Simulation summary

At the DFT (r2SCAN) level, ZrNbCu2Sn4 in Cm (at 8 GPa) shows a lattice constant a of 17.04 Å, a lattice constant b of 5.680 Å, a lattice constant c of 9.004 Å, a density of 8.984 g/cm³, a mean distance to the nearest neighbour of 2.716 Å and a shortest distance from Zr to its first shell of neighbours of 2.916 Å.
At the DFT (r2SCAN) level, NbW₈ in I4/mmm ((001) plane strained biaxially by +3%, remaining dimensions unchanged) shows a mean distance to the nearest neighbour of 2.788 Å, a shortest distance from W to its first shell of neighbours of 2.761 Å and a longest distance from W to its first shell of neighbours of 2.840 Å.